Computed values

Task: estimate the optPBE-vdW result for NiCo2Ti3Si3 (space group #8).
Answer: density of states N(E) averaged over approximately E_F ± 0.2 eV 0.585 states/eV per atom

Task: estimate the r2SCAN+SOC result for IrCrHf2 (space group #123).
Answer: density of states N(E) averaged over approximately E_F ± 0.2 eV 0.576 states/eV per atom, largest local magnetic moment (spin contribution) 1.688 μ_B and maximum absolute local orbital moment 0.048 μ_B

Task: estimate the DFT-LDA result for GaHg3Sr4 (space group #25).
Answer: density of states N(E) averaged over approximately E_F ± 0.2 eV 0.860 states/eV per atom

Q: What does DFT (PBEsol) give for Mo2Lu2C3 (space group #12) (ε_biax = -0.75% in the (001) plane)?
A: The density of states N(E) averaged over approximately E_F ± 0.2 eV is 0.291 states/eV per atom, the E_strained − E_unstrained is 1.917 meV per atom and the avg. in-plane stress (+ = tension) is -2.920 GPa.

Task: estimate the r2SCAN meta-GGA result for Zr3Ir2RhIn3 (space group P-62m) (on the lattice of Zr3Ir2RhAl3).
Answer: density of states N(E) averaged over approximately E_F ± 0.2 eV 0.477 states/eV per atom

Q: What does DFT (PBEsol) give for CuMo2Al3 (space group #123)?
A: The density of states N(E) averaged over approximately E_F ± 0.2 eV is 0.535 states/eV per atom, the Voigt–Reuss–Hill shear modulus is 56.27 GPa, the Hill Young's modulus E_H is 149.9 GPa, the stiffness matrix element C11 is 179.7 GPa, the stiffness matrix element C12 is 140.9 GPa and the stiffness matrix element C13 is 103.7 GPa.

Q: What does DFT (PBEsol) give for ZnSnPb2Se4 (space group #123) (in the Pb2SnZnS4 lattice)?
A: The density of states N(E) averaged over approximately E_F ± 0.2 eV is 0.123 states/eV per atom.

Task: estimate the DFT (PBEsol) result for CuCo5 (space group #10) (ε_biax = -1.5% in the (010) plane).
Answer: density of states N(E) averaged over approximately E_F ± 0.2 eV 1.041 states/eV per atom, spin polarization near the Fermi level -68.39 %, largest local magnetic moment (spin contribution) 1.574 μ_B and avg. in-plane stress (+ = tension) -6.535 GPa

Q: What does DFT-LDA give for SnVO2 (space group #166)?
A: The density of states N(E) averaged over approximately E_F ± 0.2 eV is 0.940 states/eV per atom, the average electron speed at the Fermi level is 2.123 10⁵ m/s, the spin polarization near the Fermi level is 89.48 % and the largest local magnetic moment (spin contribution) is 1.676 μ_B.

Task: estimate the r2SCAN+D3(BJ) result for ordered WSe0.5Te1.5 (space group #6) (ε_biax = +2.25% in the (001) plane).
Answer: density of states N(E) averaged over approximately E_F ± 0.2 eV 0.196 states/eV per atom, E_strained − E_unstrained 13.91 meV per atom and avg. in-plane stress (+ = tension) 3.731 GPa

Q: What does DFT (PBEsol) give for KU2Te6 (space group Immm) (+0.75% uniaxial strain along [001])?
A: The density of states N(E) averaged over approximately E_F ± 0.2 eV is 1.677 states/eV per atom, the spin polarization near the Fermi level is 92.40 %, the largest local magnetic moment (spin contribution) is 1.917 μ_B, the E_strained − E_unstrained is 0.168 meV per atom and the σ (uniaxial, tension positive) is 0.209 GPa.

Task: estimate the WC result for Al2CoIr (space group #123) (ε_biax = +1% in the (001) plane).
Answer: density of states N(E) averaged over approximately E_F ± 0.2 eV 0.308 states/eV per atom, average electron speed at the Fermi level 4.077 10⁵ m/s, spin polarization near the Fermi level 17.59 % and largest local magnetic moment (spin contribution) 0.312 μ_B

Q: What does r2SCAN meta-GGA give for Cu3TaTi2 (space group #65) (in the Ti2TaAl3 lattice)?
A: The density of states N(E) averaged over approximately E_F ± 0.2 eV is 1.026 states/eV per atom.

Q: What does DFT (PBEsol) give for ScSmSi (space group #139)?
A: The density of states N(E) averaged over approximately E_F ± 0.2 eV is 4.101 states/eV per atom, the spin polarization near the Fermi level is 91.17 % and the largest local magnetic moment (spin contribution) is 5.472 μ_B.

Q: What does optB88-vdW give for VTaSSe3 (space group #156)?
A: The density of states N(E) averaged over approximately E_F ± 0.2 eV is 0.550 states/eV per atom, the spin polarization near the Fermi level is 3.69 % and the largest local magnetic moment (spin contribution) is 0.916 μ_B.

Task: estimate the TM result for BiRh3Mn2 (space group #164).
Answer: density of states N(E) averaged over approximately E_F ± 0.2 eV 0.470 states/eV per atom, spin polarization near the Fermi level 18.70 % and largest local magnetic moment (spin contribution) 3.849 μ_B